Calculated properties

SiO2 on Si0.75Ge0.25(110) strained to Si, Si dangling bond (backed by three Si, a centre of the Pb family) near the interface, 0.7 Å into the Si0.75Ge0.25 from interface 2, total charge 0, reaction: Si• + H2 → Si-H + H; LC-ωPBE (remark: one path at one site in one model; the same calculation in HSE06 missed its lab check); reaction energy from separated reactants to separated products: 1.03 eV
near-interface Si dangling bond (back bonds: 2 Si, 1 O) in a HfO2/SiO2/Si(001) stack, 0.6 Å into the Si from interface 1, the upper (001) face of Si against SiO2, total charge 0, reaction: Si• + HCl → Si-Cl + H; RPBE (remark: one path at one site in one model; not checked against measurements); reaction energy from separated reactants to separated products: 1.28 eV